Computed values

Cr substituting for V in a sheet of HfZrVS6 (1 in 4) was studied in DFT (PBEsol), where its lattice constant a equals 6.035 Å, its height between the outermost atoms equals 2.913 Å, its mean distance from the doped site to its 6 nearest neighbours equals 2.404 Å and its change in area per atom equals -0.003 %.

Cd substituting for In in Pd9In2Sb (P4/mmm) (1 in 8) was studied in r2SCAN meta-GGA, where its lattice constant a equals 3.996 Å, its lattice constant c equals 12.05 Å, its mean distance from the doped site to its 12 nearest neighbours equals 2.845 Å and its change in volume per atom equals -0.035 %.

Within r2SCAN meta-GGA, a substitutional As impurity at the S site (site 3 of 3) in a sheet of thiodithiazyl dichloride (1 of 15 replaced) is found to have a lattice constant a of 5.501 Å, a lattice constant b of 6.576 Å, a height between the outermost atoms of 3.044 Å, a mean distance from the doped site to its nearest neighbour of 1.840 Å and a change in area per atom of 0.544 %.

NbTa₂ (No. 164) was studied in r2SCAN meta-GGA, where its lattice constant a equals 4.667 Å, its lattice constant c equals 2.874 Å, its density equals 13.93 g/cm³, its mean distance to the nearest neighbour equals 2.837 Å and its shortest distance between two atoms equals 2.837 Å.

Within DFT (PBEsol), Ba₄LaO₁₂Sn₃ (No. 229) is found to have a lattice constant a of 8.503 Å.

Within r2SCAN meta-GGA, Cu₄TaZn₅ (No. 123) is found to have a lattice constant a of 2.858 Å and a lattice constant c of 16.03 Å.

Ga₄Ni₃RuY₂ (No. 115) was studied in r2SCAN meta-GGA, where its lattice constant a equals 4.137 Å and its lattice constant c equals 9.578 Å.

A substitutional Sn impurity at the Ga site in GaIn₃Se₄ (No. 25) (1 of 4 replaced) was studied in r²SCAN+D3(BJ), where its lattice constant a equals 4.008 Å, its lattice constant b equals 16.82 Å, its lattice constant c equals 6.869 Å, its mean distance from the doped site to its 4 nearest neighbours equals 2.706 Å and its change in volume per atom equals 1.460 %.

Within r²SCAN+D3(BJ), a substitutional Ru impurity at the W site in 2H-tungsten diselenide (1 of 8 replaced) is found to have a lattice constant a of 3.315 Å, a lattice constant c of 12.98 Å, a mean distance from the doped site to its 6 nearest neighbours of 2.508 Å and a change in volume per atom of 0.209 %.

Within HSE06 hybrid DFT, lutetium tantalate (No. 12) is found to have a lattice constant a of 13.33 Å, a lattice constant b of 3.948 Å and a lattice constant c of 7.034 Å.

Within DFT (PBEsol), Co6AgCu (C2/m) is found to have a lattice constant a of 7.995 Å, a lattice constant b of 3.540 Å and a lattice constant c of 7.155 Å.

A substitutional Ge impurity at the vanadium site in scheelite-type lutetium orthovanadate (No. 88) (1 of 4 replaced) was studied in r2SCAN meta-GGA, where its lattice constant a equals 4.974 Å, its lattice constant c equals 10.97 Å, its mean distance from the doped site to its 4 nearest neighbours equals 1.768 Å and its change in volume per atom equals 0.009 %.

Nb3VGa2C2 (P3m1) was studied in r2SCAN meta-GGA, where its lattice constant a equals 3.091 Å and its lattice constant c equals 13.36 Å.

Within r2SCAN meta-GGA, a substitutional Hf impurity at the Ti site (site 1 of 2) in C₄MoTi₂V (No. 160) (1 of 8 replaced) is found to have a lattice constant a of 3.049 Å, a lattice constant c of 29.87 Å, a mean distance from the doped site to its 6 nearest neighbours of 2.223 Å and a change in volume per atom of 1.663 %.

A substitutional Sb impurity at the Se site in silver selenite (No. 14) (1 of 8 replaced) was studied in HSE06 hybrid DFT, where its lattice constant a equals 4.864 Å, its lattice constant b equals 10.59 Å, its lattice constant c equals 7.217 Å, its mean distance from the doped site to its 3 nearest neighbours equals 1.970 Å and its change in volume per atom equals -0.202 %.

Cs₅F₄H (No. 87) was studied in DFT (PBEsol), where its lattice constant a equals 9.487 Å and its lattice constant c equals 6.001 Å.